Calculated properties

Q: What does LDA give for Br_Se in MgCd3SeTe3 (Amm2) (1 in every 4 substituted) (remark: doubtful: it includes the strain energy of another functional's geometry)?
A: The substitution energy E_sub is 0.4 eV.

Task: estimate the r²SCAN result for Ti substituting for V (site 2 of 2) in YInV2O8 (I-4m2) (1 in 8).
Answer: substitution energy E_sub 1.4 eV

Task: estimate the vdW-DF3-opt1 result for TiTa (P4/nmm).
Answer: E_f 0.1 eV/atom

Task: estimate the HSE06 result for a neutral N interstitial in ZrTi3V2Si6 (Pm) (24-atom cell, from the pure elements) (remark: doubtful: it includes the strain energy of another functional's geometry).
Answer: energy of formation -0.7 eV

Task: estimate the BLYP result for WRhPt(010) surface (Imm2) (9.7 Å slab) (remark: doubtful: it includes the strain energy of another functional's geometry).
Answer: surface energy σ 2.5 J/m2

Q: What does AM05 give for the (10-10) surface of Ti6Ga2As (P-62m) (6.0 Å film)?
A: The work function Φ is 3.6 eV.

Task: estimate the r²SCAN+rVV10 result for IrCoPtAl (P4mm).
Answer: density of states within about 0.4 eV of the Fermi energy 0.571 states/eV per atom, spin polarisation in the vicinity of the Fermi level -45.57 % and maximum spin magnetic moment on a single atom 2.186 Bohr magnetons

Q: What does GGA-PBEsol give for neutral V_Te in Rb2KTeH (P4/mmm) (relative to the pure elements, supercell of 40 atoms)?
A: The energy of formation is 3.9 eV.

Task: estimate the r²SCAN result for B substituting for Si in Ba3SiO5 (I4/mcm) (1 in 8).
Answer: cell length a 7.280 angstrom, cell parameter along the c axis 11.21 angstrom, mean distance between the dopant and its 4 nearest neighbours 1.512 angstrom and relative change in volume per atom -1.038 %

Task: estimate the GGA-PBEsol result for SrMgAuAg (R3m).
Answer: volume per atom 25 A^3/atom

Task: estimate the HSE06 result for TiTa4Mn5 (P4/mmm) (remark: doubtful: it includes the strain energy of another functional's geometry).
Answer: E_f 0.4 eV/atom

Task: estimate the HSE06 result for Ag7AuAl2Sb (Cm).
Answer: volume per atom 18 A^3/atom